{"formula": "reaction Ir(MeCp)(chd)* → Ir(cyclo[CH2CHCHCHCHCH])(MeCp)* + H* on Ir(211) precovered with 7.7 CO per nm²", "case": "1.82 nm² cell, chd: 1,3-cyclohexadiene", "xc": "harmonic transition-state theory on r²SCAN+rVV10//rev-vdW-DF2", "remark": "the same calculation in rev-vdW-DF2 missed its lab check on clean surfaces' barriers; any barrier to entering the layer is left out; may be too fast, as any rise to the separated fragments isn't counted", "decadic logarithm of the reactive sticking coefficient at 300 °C in the absence of blocking by the layer": 0.0}
{"formula": "Mn at the Σ9 (221)[1-10] symmetric tilt grain boundary in fcc Rh", "case": "substituting for Rh, 2.31 solute atoms per nm²", "xc": "DFT (PBEsol)", "moment on the Mn solute atom [Bohr magnetons]": 3.06}